[r2SCAN+rVV10] unsupported 6-cation-layer Hf0.5Zr0.5O2 (110) slab cleaved from the tetragonal P42/nmc phase, Miller indices w.r.t. a = 3.6, b = 3.6, c = 5.2 Å, alternating Hf/Zr planes, 1×(3O→2N) per face, 26 Å² cell (remark: the same calculation in HSE06 missed its lab check; it may have no barrier to the lower form; only metastable; the k-mesh can miss a band edge): ionization energy (IE) from the bulk VBM to the higher of the two faces' vacuum levels = 8.39 eV, ionisation energy from the bulk band edge (face with the lower vacuum level) = 6.75 eV
[one-shot HSE06 on r2SCAN+rVV10 orbitals and geometries] free-standing (010) slab of monoclinic (P21/c) ZrO2 with 5 cation layers, uncovered surfaces (remark: this method missed its lab check; the k-mesh can miss a band edge): bulk-referenced ionization potential (average of the two surfaces) = 8.79 eV